InAlSc$_{2}$O$_{6}$ (No. 14) / GGA-PBEsol / calculated band gap 4.23 eV
NbTaLa$_{2}$Se$_{8}$ (No. 5) / BEEF-vdW / calculated band gap 0.24 eV
PbTe$_{3}$ (No. 123), at the lattice parameters of SnTe$_{3}$ / AM05 / calculated band gap 0.00 eV
In2Ni2Te (P-6m2) / HSE / calculated band gap 0.00 eV
MgAg2SnSe4 (I-4) / HSE / calculated band gap 1.32 eV
NiAu (No. 221) / r2SCAN+rVV10 / calculated band gap 0.00 eV
γ-InSe, under biaxial strain of -3% in the (0001) plane / HSEsol / calculated band gap 1.64 eV [measured: unstrained InSe (rhombohedral, R3m): band gap = 1.32 eV (indirect)]
RhRuCaP$_{2}$ (No. 119), at the lattice parameters of SrRuRhP$_{2}$ / GGA-PBEsol / calculated band gap 0.00 eV
B2NSb (R3m) / r²SCAN / calculated band gap 0.00 eV
Tl$_{2}$HSBr (No. 11), under uniaxial strain of +2% in the [100] direction, other dimensions fixed / HSE / calculated band gap 2.46 eV
Pd$_{8}$NbHf$_{3}$ (No. 12), at the lattice parameters of NbV$_{3}$Pd$_{8}$ / GGA-PBEsol / calculated band gap 0.00 eV
Sn3CSi (R3m) / SCAN+rVV10 / calculated band gap 0.00 eV
rhombohedral BaTiO3 (R3m), at 4 GPa / GGA-PBEsol / calculated band gap 2.07 eV [measured: BaTiO3 (perovskite): band gap = 3.2 eV (approximate, undoped)]
Nb$_{3}$Ti$_{5}$ (No. 123) / GGA-PBEsol / calculated band gap 0.00 eV
ZnPtNiMg (No. 216) / r²SCAN / calculated band gap 0.00 eV
Rb$_{2}$SiH$_{6}$ (No. 225) / HSE / calculated band gap 3.18 eV
AgFrS (No. 63) / HSE / calculated band gap 2.65 eV
CrWN (No. 129) / HSE12s / calculated band gap 0.00 eV
V$_{3}$S$_{2}$ (No. 139) / r2SCAN+rVV10 / calculated band gap 0.00 eV
CaAu2Ge2 (I4/mmm) / HSE / calculated band gap 0.00 eV
CdAg$_{2}$GeSe$_{3}$Te (No. 8) / vdW-DF2 / calculated band gap 0.00 eV
Sr$_{3}$Ba$_{3}$B$_{2}$P$_{2}$O$_{6}$ (No. 187) / HISS / calculated band gap 3.03 eV
GeSi$_{6}$C (No. 160), under an applied pressure of 15 GPa / HSE12s+SOC / calculated band gap 0.00 eV
Ga$_{5}$AlCo$_{4}$Rh$_{2}$ (No. 139) / HSE / calculated band gap 0.00 eV
Al3GaInN5 (Imm2, #44) / HSE / calculated band gap 3.49 eV
GaLiNa$_{2}$I$_{4}$ (No. 139) / HSE / calculated band gap 2.59 eV
Ru$_{3}$ScB$_{2}$ (No. 191) / HSE / calculated band gap 0.00 eV
SnPb$_{5}$S$_{2}$Te$_{4}$ (No. 6) / EV93 / calculated band gap 0.82 eV
Ga$_{2}$STe$_{2}$ (No. 44), under an applied pressure of 2 GPa / r2SCAN+D4 / calculated band gap 1.57 eV
SrHg2Ge2 (I4/mmm), on the lattice of SrHg2In2 / HSE / calculated band gap 0.00 eV
Al$_{4}$MgAs$_{4}$Se (No. 160) / GW (G0W0 from r2SCAN) / calculated band gap 2.13 eV
WS (No. 109) / r²SCAN / calculated band gap 0.00 eV